| compound | space group | system | method | remark | result |
|---|---|---|---|---|---|
| epsilon-InSe | - | Zn_{In} center (site 2 of 2), on 1 of 16 sublattice sites | LDA | doubtful | net magnetic moment of the simulation cell (spin only) 0.000 μB; maximum local spin moment 0.000 μB |
| SrAcO2I | I4mm | S_{I} center, on 1 of 5 sublattice sites | MVS | - | net magnetic moment of the simulation cell (spin only) 0.996 μB; maximum local spin moment 0.469 μB |
| In7NAs6 | R3m | neutral In vacancy (site 2 of 7), 42-atom cell | r2SCAN+D3(BJ) | doubtful: the moment doesn't fit the electron count, so bands are partly filled on this k-mesh | net magnetic moment of the simulation cell (spin only) 2.75 μB; maximum local spin moment 0.709 μB |
| Ga3Al5P4As4 | R3m | neutral As vacancy (next to 4 Al), 48-atom cell | r2SCAN+D3(BJ)-ATM | doubtful | net magnetic moment of the simulation cell (spin only) 1 μB; maximum local spin moment 0.123 μB |
| Ba2HfSe4 | P2_1/m | Ta_{Hf} center, on 1 of 4 sublattice sites | SOGGA11 | - | net magnetic moment of the simulation cell (spin only) 1 μB; maximum local spin moment 0.429 μB |
| zinc-blende CdTe | F-43m | Re substituting for Cd, 1 in 16 | r²SCAN | doubtful | net magnetic moment of the simulation cell (spin only) 0.749 μB; maximum local spin moment 0.507 μB |
| Sr6Sn2O | P2_1/c | V_{Sr}^× center (site 3 of 3), 36 atoms per supercell | r²SCAN | doubtful | net magnetic moment of the simulation cell (spin only) 2 μB |
| ZnV2O4 | R3m | neutral V-on-Zn antisite (6-fold site), 28-atom cell | r²SCAN | - | net magnetic moment of the simulation cell (spin only) 19 μB |
| AgGa2AsSe2 | I-4m2 | Sn_{Ga} center, on 1 of 10 sublattice sites | SOGGA | doubtful: the moment doesn't fit the electron count, so bands are partly filled on this k-mesh | net magnetic moment of the simulation cell (spin only) 0.749 μB; maximum local spin moment 0.123 μB |
| VSb2Se4 | C2/m | Vac_{V}^× center (site 2 of 2), 28 atoms per supercell | LDA | - | net magnetic moment of the simulation cell (spin only) 7 μB; maximum local spin moment 2.614 μB |
| InNbO4 | Pnc2 | Zn_{In} center, on 1 of 4 sublattice sites | TM | - | net magnetic moment of the simulation cell (spin only) 1 μB; maximum local spin moment 0.138 μB |
| KH2N | P2_12_12 | N_{i}^× center, 32 atoms per supercell | HLE17 | - | net magnetic moment of the simulation cell (spin only) 1 μB; maximum local spin moment 0.370 μB |
| wolframite-type MgMoO4 | P2/c | Ge substituting for O (next to 1 Mg and 2 Mo), 1 in 16 | r²SCAN | - | net magnetic moment of the simulation cell (spin only) 0.000 μB |
| SiO2 | C2/m | Pd_{Si} center (site 1 of 2), on 1 of 12 sublattice sites | TM | - | net magnetic moment of the simulation cell (spin only) 2 μB; maximum local spin moment 0.810 μB |
| Nb2O5 | P-1 | Ge_{Nb} center, on 1 of 8 sublattice sites | LDA | - | net magnetic moment of the simulation cell (spin only) 1 μB; maximum local spin moment 0.711 μB |
| YMoN3 | Ama2 | V_{Mo}^× center, 30 atoms per supercell | r2SCAN+rVV10 | - | net magnetic moment of the simulation cell (spin only) 2 μB; maximum local spin moment 0.460 μB |
| In5GaP6 | C222 | V_{P}^× center (next to 1 Ga and 3 In), 24 atoms per supercell | r²SCAN | doubtful | net magnetic moment of the simulation cell (spin only) 0.333 μB; maximum local spin moment 0.046 μB |
| brownmillerite Ca2Al2O5 | - | Co_{Al} center (4-fold site), on 1 of 8 sublattice sites | GGA-PBEsol | - | net magnetic moment of the simulation cell (spin only) 4 μB; maximum local spin moment 2.635 μB |
| BeZn4S3Te2 | R3m | Ag_{Zn} center (site 3 of 4), 6.25% Ag-doped | LDA | doubtful: the moment doesn't fit the electron count, so bands are partly filled on this k-mesh | net magnetic moment of the simulation cell (spin only) 0.559 μB; maximum local spin moment 0.076 μB |
| Na3BS3 | C2/c | Cl substituting for S (site 2 of 2), 1 in 12 | LDA | - | net magnetic moment of the simulation cell (spin only) 1 μB; maximum local spin moment 0.645 μB |
| stannite Cu2ZnSnS4 | - | Re_{Cu} center, on 1 of 8 sublattice sites | GGA-PBEsol | doubtful: the moment doesn't fit the electron count, so bands are partly filled on this k-mesh | net magnetic moment of the simulation cell (spin only) 0.700 μB; maximum local spin moment 0.205 μB |
| ilmenite-type ZnSiO3 | - | Rh_{Si} center, on 1 of 8 sublattice sites | HLE16 | - | net magnetic moment of the simulation cell (spin only) 1 μB; maximum local spin moment 0.604 μB |
| Sc2V3O8 | C2/m | Cl substituting for O (next to 1 Sc and 2 V), 1 in 16 | HSE06 | - | net magnetic moment of the simulation cell (spin only) 11 μB; maximum local spin moment 1.628 μB |
| ordered Sc0.5Al0.5N | Pmc2_1 | Al_{i}^× center, 32 atoms per supercell | GGA-PBEsol | doubtful | net magnetic moment of the simulation cell (spin only) 0.409 μB; maximum local spin moment 0.025 μB |
| Rb4AuBr3 | Cmmm | Rb_{i}^× center, 32 atoms per supercell | r²SCAN | - | net magnetic moment of the simulation cell (spin only) 1 μB; maximum local spin moment 0.043 μB |
| Sr3SiO5 | P4/ncc | Bi_{Sr} center (6-fold site), on 1 of 12 sublattice sites | r²SCAN | - | net magnetic moment of the simulation cell (spin only) 1 μB; maximum local spin moment 0.213 μB |
| ilmenite-type LiNbO3 | R-3 | In_{Nb} center, on 1 of 8 sublattice sites | r2SCAN+D3(BJ)-ATM | - | net magnetic moment of the simulation cell (spin only) 2 μB; maximum local spin moment 0.479 μB |
| delafossite CuGaO2 | - | Pd_{Cu} center, 25% Pd-doped | r²SCAN | - | net magnetic moment of the simulation cell (spin only) 1 μB; maximum local spin moment 0.374 μB |
| Fe6CoPt | Pmmm | Al_{Co} center, on 1 of 4 sublattice sites | GGA-PBEsol | doubtful | net magnetic moment of the simulation cell (spin only) 69.34 μB |
| CoC4N2H8O4 | C2/m | V_{C}^× center (3-fold site), 38 atoms per supercell | r2SCAN+D3(BJ) | - | net magnetic moment of the simulation cell (spin only) 6 μB; maximum local spin moment 2.572 μB |
| scheelite ZrGeO4 | - | Gd_{Zr} center, on 1 of 4 sublattice sites | OFR2 | - | net magnetic moment of the simulation cell (spin only) 6 μB; maximum local spin moment 6.616 μB |
| Ba2UCoO6 | Fm-3m | Nb substituting for U, 1 in 4 | GGA-PBEsol | - | net magnetic moment of the simulation cell (spin only) 13 μB; maximum local spin moment 2.531 μB |